Fe–Co–P metallic glass (55 at.% Fe, 23 at.% Co and 22 at.% P); r²SCAN (remark: a learned potential made the glass); density 7.352 g/cm³; mean coordination 12.1; mean bond length 2.540 Å; formation energy -0.144 eV/atom